First-principles data

Q: What does r2SCAN+rVV10 give for a bilayer of GaSe-type GaInTe2 (Te-In-Ga-Te from the bottom) on GaSe-type GaInTe2 (Te-Ga-In-Te from the bottom) in AbbA AbbA stacking (stacking listed bottom to top, anions in uppercase) (remark: not checked against measurements)?
A: The stacking energy relative to AbbA BccB is 85.84 meV per unit cell and the interlayer separation measured between the facing planes of atoms is 4.224 Å.

Task: estimate the harmonic transition-state theory on r2SCAN+rVV10//rev-vdW-DF2 result for the reaction Ir(EtCp)(chd)* → Ir(chd)* + (EtCp)* on Ir(211) precovered with 7.7 NH per nm² (1.82 nm² cell, chd: 1,3-cyclohexadiene) (remark: the same calculation in rev-vdW-DF2 missed its lab check on clean surfaces' barriers; may be too fast, as any rise to the separated fragments isn't counted).
Answer: common logarithm of the reaction probability per surface collision from the gas phase at 300 °C, layer blocking not included 0.0

Q: What does HSE06 give for Ge on Al's site in α-Al2O3 (R-3c) (net spin 0 μB at charge -1 and 1 μB at charge -2) (remark: one charge is never the lowest (negative U); such values missed their lab check)?
A: The relaxation energy in charge state -1, from the equilibrium geometry of charge state -2 is 1.78 eV, the Huang–Rhys factor S for relaxation in charge state -1 from the geometry of charge state -2 is 54, the effective phonon energy ħΩ in charge state -1, along the -1/-2 configuration coordinate is 28 meV, the effective phonon energy ħΩ in charge state -2, along the -1/-2 configuration coordinate is 25 meV and the emission bandwidth at 0 K for hole capture by a center of charge -2 is 0.61 eV.

Q: What does rev-vdW-DF2 give for Zr(N(CH3)2)3Cp adsorbed on Si-terminated ZrSi2(021) (axes c < a < b) (remark: this method missed its lab check on binding energies)?
A: The adsorption Gibbs free energy ΔG_ads(T, p) at T = 200 °C and p = 10 Pa, harmonic approximation is 0.32 eV, the adsorption Gibbs free energy ΔG_ads(T, p) at T = 300 °C and p = 10 Pa, harmonic approximation is 0.66 eV and the adsorption Gibbs free energy ΔG_ads(T, p) at T = 400 °C and p = 10 Pa, harmonic approximation is 0.99 eV.